{"formula": "gas-phase reaction MnH(CO)5 → MnH(CO)4 + CO", "xc": "PBE0-D3(BJ)", "Mn-C distance to the leaving ligand in the reactant [Å]": 1.829, "total Wiberg-Mayer bond order to the leaving ligand": 0.76, "relaxed force constant of the bond that breaks [N/m]": 269, "Bader charge on the leaving ligand in the reactant [e]": -0.14, "electronic dissociation energy to unrelaxed fragments [kJ/mol]": 207}
{"formula": "gas-phase reaction MnCp(CO)2(py) → MnCp(CO)(py) + CO", "case": "py: pyridine", "xc": "PBE0-D3(BJ)", "Mn-C distance to the leaving ligand in the reactant [Å]": 1.762, "total Wiberg-Mayer bond order to the leaving ligand": 1.12, "relaxed force constant of the bond that breaks [N/m]": 338, "Bader charge on the leaving ligand in the reactant [e]": -0.33, "electronic dissociation energy to unrelaxed fragments [kJ/mol]": 214}
{"formula": "the gas-phase reaction MnCp(C2H4)(CO)2 → MnCp(C2H4)(CO) + CO", "xc": "PBE0-D3(BJ)", "Mn-C distance to the leaving ligand in the reactant [Å]": 1.763, "total Wiberg-Mayer bond order to the leaving ligand": 1.02, "relaxed force constant of the bond that breaks [N/m]": 347, "Bader charge on the leaving ligand in the reactant [e]": -0.25, "electronic dissociation energy to unrelaxed fragments [kJ/mol]": 214}
{"formula": "gas-phase reaction MnEt(CO)5 → MnEt(CO)4 + CO", "xc": "PBE0-D3(BJ)", "Mn-C distance to the leaving ligand in the reactant [Å]": 1.833, "total Wiberg-Mayer bond order to the leaving ligand": 0.74, "relaxed force constant of the bond that breaks [N/m]": 262, "Bader charge on the leaving ligand in the reactant [e]": -0.14, "electronic dissociation energy to unrelaxed fragments [kJ/mol]": 190}